When rhombohedral TiAl₃O₆ (space group R3) is calculated with r2SCAN+D3(BJ) (remark: doubtful), the near-Fermi-level density of states (DOS, window half-width ≈ 0.4 eV) is 0.267 states/eV per atom and the spin polarisation in the vicinity of the Fermi level is 99.98 %. We ran PBE on a neutral Mg-on-La antisite (18-fold site) in Mg17La2 (space group P63/mmc) (38-atom cell) and found that its near-Fermi-level density of states (DOS, window half-width ≈ 0.4 eV) is 0.455 states/eV per atom. We ran PBEsol on substitutional vanadium on the Ti site (site 1 of 2) in rhombohedral ordered Zr₀.₄Ti₀.₆N (space group R-3m) (1/12 substitution) and found that its near-Fermi-level density of states (DOS, window half-width ≈ 0.4 eV) is 0.384 states/eV per atom. We ran r²SCAN on a sheet of HfSnS2Se2 (remark: doubtful) and found that its near-Fermi-level density of states (DOS, window half-width ≈ 0.4 eV) is 0.072 states/eV per atom. We ran PBEsol on the Zn(Mn) defect in cubic MnFeNi₆ (space group Fm-3m) (1/4 substitution) and found that its near-Fermi-level density of states (DOS, window half-width ≈ 0.4 eV) is 0.903 states/eV per atom, its spin polarisation in the vicinity of the Fermi level is -25.71 %, its cell spin magnetic moment is 33.92 Bohr magnetons and its maximum atom-resolved spin moment is 3.086 Bohr magnetons. When fcc titanium is calculated with AM05, the near-Fermi-level density of states (DOS, window half-width ≈ 0.4 eV) is 1.704 states/eV per atom. We ran r²SCAN on tetragonal LaScSb (space group I4/mmm) and found that its near-Fermi-level density of states (DOS, window half-width ≈ 0.4 eV) is 1.240 states/eV per atom. When the Se(Ni) (q = 0) defect in rhombohedral NiSe (nickel selenide) (space group R3m) (supercell size: 30 atoms) is calculated with LDA, the near-Fermi-level density of states (DOS, window half-width ≈ 0.4 eV) is 0.593 states/eV per atom. When hexagonal TaNb₅N₆ (space group P-62m) is calculated with r2SCAN+rVV10, the near-Fermi-level density of states (DOS, window half-width ≈ 0.4 eV) is 0.176 states/eV per atom. When cubic MgGeFe₄O₈ (space group F-43m) is calculated with PBEsol, the near-Fermi-level density of states (DOS, window half-width ≈ 0.4 eV) is 0.451 states/eV per atom, the spin polarisation in the vicinity of the Fermi level is -68.53 % and the maximum atom-resolved spin moment is 3.574 Bohr magnetons. When the v(Si) (q = 0) defect in B20 manganese monosilicide (supercell size: 32 atoms) is calculated with r²SCAN, the near-Fermi-level density of states (DOS, window half-width ≈ 0.4 eV) is 0.560 states/eV per atom, the spin polarisation in the vicinity of the Fermi level is 2.22 %, the cell spin magnetic moment is 31.01 Bohr magnetons and the maximum atom-resolved spin moment is 2.386 Bohr magnetons. When C15 ZrV2 (space group Fd-3m) is calculated with PBE, the near-Fermi-level density of states (DOS, window half-width ≈ 0.4 eV) is 1.702 states/eV per atom. We ran r2SCAN+rVV10 on rutile-type iridium oxide and found that its near-Fermi-level density of states (DOS, window half-width ≈ 0.4 eV) is 0.488 states/eV per atom. We ran PBE on the Ag(Hf) (q = 0) defect in tetragonal AgHf₂Sb₃ (space group P-4m2) (supercell size: 24 atoms) (remark: doubtful: the average over energy may be far from the value at the Fermi level itself, and can even change the other way) and found that its near-Fermi-level density of states (DOS, window half-width ≈ 0.4 eV) is 0.469 states/eV per atom. When the Hf(Ta) defect in trigonal TaNbVN₃ (space group P3m1) (1/4 substitution) is calculated with LDA (remark: doubtful), the near-Fermi-level density of states (DOS, window half-width ≈ 0.4 eV) is 0.233 states/eV per atom. When rhombohedral Hf₃Zr₂C₂N₃ (space group R3m) is calculated with WC, the near-Fermi-level density of states (DOS, window half-width ≈ 0.4 eV) is 0.241 states/eV per atom.